With PET-MAD-S 1.6 (machine-learned potential), we obtain for SnSi3O8 [C2/m] (-1% uniaxial strain along [010]) a volume of 9 Å³/atom.
With EAM (force field), we obtain for Fe8PtNi3 [P-3m1] (-1.5% uniaxial strain along [0001]) a volume of 12 Å³/atom.